Computed values

Compound	Symmetry	Case	Method	Remark	Result
trigonal Al2AsSb	P3m1	-	DFT-r2SCAN	without LO-TO splitting	top zone-centre optical mode 367 1/cm
fluorite-type PtGa2	Fm-3m	-0.8% biaxial strain in the (001) plane	SevenNet-0 (machine-learned potential)	-	elastic strain energy -0.264 meV atom⁻¹; average in-plane stress (tensile positive) 0.197 GPa
HfZr2V2N5	R-3m	+1.5% biaxial strain in the (11-20) plane	DFT-PBEsol	-	density of states N(E) averaged over approximately EF ± 0.2 eV 0.511 states/eV per atom; elastic strain energy 7.197 meV atom⁻¹; average in-plane stress (tensile positive) 7.549 GPa
orthorhombic AgY2Zn8In	Pmmm	-	PET-MAD-S 1.6 (machine-learned potential)	-	V/N 18 Å³/atom
monoclinic HfZrRe2Si2	Pm	-	PW91	-	theoretical energy gap 0.0 eV
Re2AlB2	Cmmm	on the lattice of Mn2AlB2	DFT-PBEsol	-	average nearest-neighbor distance 2.011 Å; avg. NN distance at the Re site (6 neighbors) 2.185 Å
trigonal AlBN2	P3m1	-1.2% isotropic strain within the (0001) plane	LAK	-	V/N 8 Å³/atom
HfWTi2O8	Pmm2	+1.5% biaxial strain in the (001) plane	DFT-r2SCAN	-	density of states N(E) averaged over approximately EF ± 0.4 eV 0.142 states/eV per atom
MgP2SnS6	-	sheet	DFT (LDA)	-	valence band maximum below the vacuum level 6.0 eV
W5MoN6	P-6m2	at 5 GPa	PET-OMAD-S (machine-learned potential)	-	V/N 10 Å³/atom
orthorhombic RuCoNiSi6	Imm2	-	MACE-MPA-0 (machine-learned potential)	-	shear modulus (VRH average) 31.42 GPa; E_VRH 88.80 GPa
Sc3GaO6	R32	R32 order with 38% unlike pairs	SevenNet-0 (machine-learned potential)	-	total energy with respect to the R3-ordered phase 0.240 meV atom⁻¹